Simulation summary

Formula, Case, Functional, Remark, Result
m-HfO2(-111)-supported Pd_6 cluster (bare support), "putative global minimum, unreacted with the surface", rev-vdW-DF2, the same calculation in r2SCAN+rVV10 missed its lab check; rests on an intact structure that is metastable against reacting with the surface, energy released per atom when isolated adatoms aggregate into the cluster (positive if exothermic) 0.71 eV; detachment energy of one atom to an isolated adatom 0.79 eV; formation energy per atom relative to the bulk metal 1.26 eV; binding energy per atom relative to free atoms (positive = bound) 2.76 eV; fragmentation energy into adsorbed clusters of 4 and 2 atoms 1.58 eV; fragmentation energy into adsorbed clusters of 3 and 3 atoms 2.31 eV
hydroxylated α-Al2O3(0001) slab bearing 15.3 bridging OH per square nanometer of surface, "band of the bend of OH bonded to two Al (mixed with the rock of CH3 bonded to Si; the 2nd highest in wavenumber of 3 such; 2 modes per cell) at the reacting site after the step O-H* + SiMe3Cl → O-SiMe3* + HCl, simulation cell of 1.4 nm²", r2SCAN+rVV10, such values missed their lab check in r2SCAN+rVV10; the product may have lower forms, intensity-weighted average harmonic wavenumber 853 cm⁻¹; harmonic wavenumber ν̃ of the deuterated analogue (D instead of H) 681 cm⁻¹
amorphous In-Ga-Zn-O (In:Ga:Zn = 4:2:3), "16 Ga atoms, defect-free, melt-quenched sample 1", DFT (r2SCAN), such values missed their lab check; a learned potential made the glass, site-averaged absolute value of C_Q for ⁷¹Ga (all Ga sites) 13.9 MHz; mean gallium-71 quadrupolar coupling magnitude C_Q for the 9 atoms with 4 oxygen nearest neighbours 13.6 MHz; mean gallium-71 quadrupolar coupling magnitude C_Q for the 7 atoms with 5 oxygen nearest neighbours 14.3 MHz
clean ruthenium (0001) surface, "reaction Hf(OtBu)4 → Hf(OtBu)3* + OtBu* (Hf(OtBu)4 = tetrakis(tert-butoxo)hafnium) at a full inhibitor layer of butanethiol (bound by BuSH → C4H9S* + ½ H2; 5.7 per nm²), less one molecule per cell,, 1.57 nm² supercell, gas pressure 10 Pa", transition-state theory on r2SCAN+rVV10, "not checked against measurements; from a constrained structure, not a true saddle; the inhibitors move aside, over an unknown barrier; with estimated vibrations", "lg(A/s⁻¹) for the forward reaction of the adsorbed reactant, T = 250 °C 11.8; log10 of the rate constant from the adsorbed state in s⁻¹ at 250 °C -52.8"
"gas-phase electron–PHF2 collision process yielding the PHF⁺ fragment ion, a neutral F atom and 2 free electrons", -, PBE0-D3(BJ)//ωB97X-D3(BJ), not checked against measurements, thermodynamic energy threshold E_thr at 0 K 14.55 eV
amorphous In-Ga-Zn-O (In:Ga:Zn = 2:1:1), "O atom (bonded to 2 In, 1 Ga and 1 Zn; 3.79 Å from the defect) at an O vacancy holding two H (charge +2; as one H on metal and a hydroxyl; the missing O was bonded to 4 In; nearest metals In at 2.0 Å, In at 2.3 Å, In at 2.4 Å, In at 2.7 Å and In at 3.6 Å)", DFT (r2SCAN), "not checked against measurements; a learned potential made the glass; without the cell's charged background, about 0.2 eV higher per unit of positive charge; with the core hole its sign may differ", "initial-state O 1s binding energy relative to the average for oxygen in the defect-free film -0.23 eV; ΔEB(O 1s, initial state) with respect to the same site in the defect-free cell 0.15 eV"
aqueous Si–O cleavage reaction between NH2OH (reacting at its O site) and Si(OSiH3)2(OH)-OSiH3 (a molecular model of SiO2), "associative pathway, 3 additional explicit waters, etchant concentration 1 mol/L", PBE0-D3(BJ)/SMD//B3LYP-D4, this method missed its lab check, "relative Gibbs energy of the pre-reactive complex (25 °C, separated reactants as zero) 17.6 kJ/mol; ΔG‡(TS1) vs. separated reactants (Si–O formation, 25 °C) 43.9 kJ/mol; free energy of intermediate 1 (adduct) at 25 °C with respect to the separated reactants 34.3 kJ/mol; Gibbs free energy of the second intermediate (adduct) relative to the separated reactants at 25 °C 89.9 kJ/mol; ΔG of the product complex vs. separated reactants (25 °C) 43.1 kJ/mol"
gaseous Fe(CO)3(OH2)⁻, "doublet, in loosely held pieces, anion of: aquatricarbonyliron", ωB97X-D3(BJ), a ground state's spin is unsure, energy of zero-point vibrations 1.280 eV
amorphous Si3N4 bearing 4.3 NH2 groups and 4.3 NH groups per square nanometer, "C atom (in C6MoO6; bonded to O and Mo; 4.0 Å above the adsorbate-free surface's top heavy atom) of reacted Mo(CO)6 (turned into C6H2MoNO6 (with NH2 from the slab, on Si)), θ = 0.86 nm⁻²", r2SCAN+rVV10, "one small patch, and a learned potential made the glass; the surface is metastable, as it has a lower form; other products may be lower", d(C–O) 1.15 Å; d(C–Mo) 2.04 Å
amorphous In-Ga-Zn-O (In:Ga:Zn = 5:1:6), "O atom (bonded to 2 In, 1 Ga and 1 Zn; 3.62 Å from the defect) at interstitial H (charge +1; as a hydroxyl; nearest metals Zn at 2.5 Å, Zn at 2.6 Å, In at 2.6 Å, In at 2.6 Å and In at 2.8 Å)", DFT (r2SCAN), "not checked against measurements; a learned potential made the glass; without the cell's charged background, about 0.2 eV higher per unit of positive charge; with the core hole its sign may differ", "initial-state O 1s binding energy relative to the average for oxygen in the defect-free film 0.99 eV; ΔEB(O 1s, initial state) with respect to the same site in the defect-free cell -0.02 eV"
"reaction CHFI2⁺(g, rearranged) → CFI2⁺(g) + H(g)", -, ωB97M-V//ωB97X-D3(BJ), not checked against measurements, E_diss at 0 K 2.38 eV
clean copper (111) surface, "RuO4 adsorbed on a full inhibitor layer of aniline (bound by aniline → C6H6N* + ½ H2; 5.4 per nm²), less one molecule per cell,, supercell area of 1.48 nm²", transition-state theory on rev-vdW-DF2//r2SCAN+rVV10, "not checked against measurements; it binds more strongly between the inhibitors; the adsorbed precursor is ionized, so this holds only at about one per cell; with estimated vibrations", activation energy for molecular desorption from the Arrhenius equation at 250 °C 0.42 eV; log10 of the rate constant for non-dissociative desorption in s⁻¹ at 150 °C 10.4; log10 of the rate constant for non-dissociative desorption in s⁻¹ at 250 °C 11.4; log10 of the rate constant for non-dissociative desorption in s⁻¹ at 350 °C 12.0
"As dangling bond backed by one As atom, one Ga atom and one In atom near the Al2O3 interface with the As-terminated (001) face of In0.5Ga0.5As", "1.4 Å into the In0.5Ga0.5As from interface 2, the lower As-terminated (001) face of In0.5Ga0.5As against Al2O3, total charge 0, reaction: among the atoms of As• + H2O, a step that breaks O-H and forms As-H", hybrid DFT (HSE06), one path at one site in one model; a more direct path may be much lower; the reactants have a lower arrangement; not checked against measurements, activation barrier in the forward direction 0.25 eV
amorphous Ru50Ta50 with an Ru vacancy, site average, PBEsol on r2SCAN geometries, not checked against measurements; a learned potential made the glass; only 2 sites gave a value; sites were chosen for an easy hop of the host's atom, vacancy migration energy by exchange with an adjacent Ru atom 0.66 eV
H interstitial defect in a low-density amorphous InGaZnO4 network (5.53 g cm⁻³), site average, HISS, a learned potential made the glass; not checked against measurements; only 11 of 32 sites gave a value; in r2SCAN it would probably ionise first at some sites; a larger cell would probably lower r2SCAN's barrier at some sites, "lowest single-hop barrier from metal-bound H to hydroxyl, charge state -1 1.36 eV"
"clean (010)-oriented NiSi surface (Pnma convention, b shorter than a and c)", "surface Si atom (bonded to 4 Ni and Si, and to Al of the adsorbate; 0.2 Å above the adsorbate-free surface's top heavy atom) beside intact adsorbed AlCl3, θ = 0.89 nm⁻²", PBEsol ΔSCF on r2SCAN+rVV10 geometries, "its lab check passed, but had no case like this; the thin slab distorts; the surface is metastable, as it has a lower form", binding energy Eb of the silicon 2p3/2 level with respect to the Fermi energy after calibration to one experimental line 99.15 eV; ΔBE(Si 2p3/2) vs. the substrate peak -0.61 eV
gas-phase oxidative addition Rh(MeCp) + H2O → RhH(MeCp)(OH), -, r2SCAN-D4//ωB97X-D3(BJ), the same calculation in ωB97M-V missed its lab check on activation energies, enthalpy barrier at 298 K with respect to the free reactants on the triplet potential energy surface -10.3 kJ/mol
a-SiO2 with CH3 bonded to surface Si at 4.1 groups/nm², "C atom (in C11H20O2; bonded to 4 C; one of 2 alike) of reacted 2,2,6,6-tetramethyl-3,5-heptanedione (enol) (turned into C12H23O2 (with CH3 from the slab, on Si)), θ = 0.34 nm⁻²", PBEsol ΔSCF on r2SCAN+rVV10 geometries, "its lab check passed, but had no case like this; one small patch, and a learned potential made the glass; other products may be lower", C 1s XPS peak position on a binding-energy scale zeroed at the adsorbate-free surface's vacuum level and calibrated with one measured line 289.82 eV
beta-Ga2O3 (C2/m) containing 3.2×10²¹ tungsten atoms per cubic centimeter in place of 8.33% of its gallium atoms, "dopants: neutral and periodic, site neighbors: 6 O, lattice: undoped r2SCAN, site symmetry: m, SOC: off", HSE06 on r2SCAN geometries, not checked against measurements, theoretical undoped host band gap 4.151 eV
BCl3 adsorbed on Mo(110)-(2×1)-O with 0.5 ML O in threefold hollows, 0.89 intact molecules per nm², r2SCAN+rVV10, "at best metastable, as a reacted form is lower in r2SCAN+rVV10", "Bader charge on the adsorbate (net, positive for electron loss) 0.00 e; adsorbate-induced work-function shift, Δφ -0.21 eV"
Ta single atom on freestanding 1H-MoS2 (monolayer) with a 21.8° tilt grain boundary of 5-7 dislocation cores and S-S bonds, relaxed adsorption geometry, r2SCAN+rVV10, -, net Bader charge of Ta 1.66 e; Hirshfeld spin moment of Ta 0.00 μ_B; total magnetization 1 μ_B; shortest Ta–S distance d_min 2.45 Å; shortest Ta–Mo distance d_min 2.68 Å
ordinary bond between two Si atoms close to where nitrided SiO2 meets the (001) face of silicon, "1.2 Å into the Si from interface 1, total charge 0, reaction: Si-Si + HCl → Si-Cl + H-Si", DFT (r2SCAN), "one path at one site in one model; a route with other bond changes is lower; more than one step, with one saddle converged; not checked against measurements", apparent activation energy relative to the separated neutral site and gas-phase HCl 1.49 eV
"amorphous Si36N22C28H54 (SiCN:H, [H] = 39 at.%)", one Xe atom, transition-state theory on PBE0-D3(BJ) on r2SCAN+rVV10 geometries, not checked against measurements; the glass is a bond-switching model; uncertain by an order of magnitude or more; a real film may be far more permeable, "median log10 gas permeability over 5 cells (mol·m⁻¹·s⁻¹·Pa⁻¹, dilute limit, 25 °C) -35.9; median log10 gas permeability over 5 cells (mol·m⁻¹·s⁻¹·Pa⁻¹, dilute limit, 200 °C) -28.0; median log10 gas permeability over 5 cells (mol·m⁻¹·s⁻¹·Pa⁻¹, dilute limit, 400 °C) -23.9"
amorphous In-Ga-Zn oxide (In:Ga:Zn = 1:3:2), "O atom (bonded to 2 Ga and 1 Zn at 1.82 to 2.00 Å) (the lower in coupling of 2 such), defect-free, quenched sample 1", r2SCAN with semicore states, such values missed their lab check; a learned potential made the glass, ¹⁷O QCC (C_Q) 4.37 MHz